Computed values

We ran r2SCAN+D3(BJ) on W2SSe2Te in P3m1 and found that its lattice constant a is 3.319 Å, its lattice constant c is 13.16 Å, its density is 9.069 g/cm³ and its mean distance to the nearest neighbour is 2.526 Å.

When La$_3$Al$_2$GaO$_9$ in P$\bar{3}$m1 is calculated with DFT (PBE), the lattice constant a is 5.436 Å, the lattice constant c is 6.661 Å, the density is 6.666 g/cm³ and the mean distance to the nearest neighbour is 2.066 Å.

When Fe$_3$NiSi in P2$_1$3 is calculated with DFT (PBEsol), the lattice constant a is 6.014 Å, the density is 7.766 g/cm³, the mean distance to the nearest neighbour is 2.358 Å, the shortest distance from Fe to its first shell of neighbours is 2.429 Å and the longest distance from Fe to its first shell of neighbours is 2.565 Å.

We ran DFT (PBEsol) on SnSiGe$_2$ in Pm ([001] axis strained uniaxially by -1%) and found that its lattice constant a is 7.161 Å, its lattice constant b is 4.123 Å, its lattice constant c is 9.958 Å, its density is 4.949 g/cm³, its mean distance to the nearest neighbour is 2.455 Å and its shortest distance from Sn to its first shell of neighbours is 2.593 Å.

We ran r2SCAN+D3(BJ) on In$_3$GaTeSe$_3$ in Pm ((001)-plane biaxial strain: -2.25%) and found that its lattice constant a is 6.811 Å, its lattice constant b is 3.940 Å, its lattice constant c is 8.929 Å, its density is 5.596 g/cm³, its mean distance to the nearest neighbour is 2.580 Å and its shortest distance from Ga to its first shell of neighbours is 2.462 Å.

When HfZrSn2S8 in Pm is calculated with PBE+D3(BJ), the lattice constant a is 8.553 Å, the lattice constant b is 3.641 Å, the lattice constant c is 8.645 Å, the density is 4.730 g/cm³, the mean distance to the nearest neighbour is 2.543 Å and the β of the conventional cell is 95.12 °.

We ran DFT (PBEsol) on RuAl$_2$ in I4/mmm ((001)-plane biaxial strain: -1%) and found that its lattice constant a is 3.096 Å, its lattice constant c is 8.500 Å, its density is 6.320 g/cm³, its mean distance to the nearest neighbour is 2.571 Å, its shortest distance from Ru to its first shell of neighbours is 2.571 Å and its longest distance from Ru to its first shell of neighbours is 3.096 Å. Experimentally, unstrained RuAl2 (Fddd) has a density of 6.206 g/cm³ (X-ray).

When WNiAl$_3$ in I4mm is calculated with DFT (PBE), the lattice constant a is 3.139 Å, the lattice constant c is 14.43 Å, the density is 7.556 g/cm³, the mean distance to the nearest neighbour is 2.601 Å, the shortest distance from Ni to its first shell of neighbours is 2.531 Å and the longest distance from Ni to its first shell of neighbours is 3.139 Å.